We ran r²SCAN + Boltzmann transport with a constant relaxation time on TaNi3 (#59) (r²SCAN geometry, a < c < b setting) (remark: this method missed its lab check on Hall coefficients for a constant mean free path; so anisotropic that a polycrystal's value can lie far from the mean) and found that its ordinary weak-field Hall coefficient at 295 K (negative if electron-like) (field along a) is 7.37 ×10⁻¹⁰ m³/C, its ordinary weak-field Hall coefficient at 295 K (negative if electron-like) (field along b) is 2.70 ×10⁻¹⁰ m³/C, its ordinary weak-field Hall coefficient at 295 K (negative if electron-like) (field along c) is 2.41 ×10⁻¹⁰ m³/C and its ordinary weak-field Hall coefficient at 295 K (negative if electron-like) (averaged over directions) is 4.16 ×10⁻¹⁰ m³/C.
We ran ωB97M-V//ωB97X-D3(BJ) on GeCl2(NH2)2⁻(g) → GeCl(NH2)2(g) + Cl⁻(g) (remark: not checked against measurements) and found that its dissociation energy at 0 K is 1.47 eV.
We ran HSE06 on r²SCAN geometries on heavily doped Si (Fd-3m) with Ga substituting for 1.56% of the host atoms (7.7×10²⁰ cm⁻³) (periodic dopants in the neutral charge state, lattice vectors of the r2SCAN-relaxed undoped host, spin-orbit effects omitted) (remark: not checked against measurements) and found that its band velocity relative to the undoped band's (corrected for the array's band folding, at the Fermi surface) is 1, its spectral weight kept by the unfolded band (at the Fermi surface) is 88 %, its share of the band on Ga (at the Fermi surface) is 6.6 % and its share of the band on the replaced atom before doping (at the Fermi surface) is 1.6 %.
We ran one-shot HSE06 on r²SCAN+rVV10 orbitals and geometries on an isolated slab of 8 cation layers cleaved from bulk Fm-3m fluorite CeO2 parallel to (110) (H2O adsorbed on both faces, 2 per 42 Å² on each) (remark: not checked against measurements; sensitive to the arrangement of H; one-shot gaps come out too wide in this compound; the k-mesh can miss a band edge) and found that its electron affinity (mean of both faces) is 1.83 eV and its calculated band gap (counting any surface states) is 4.37 eV.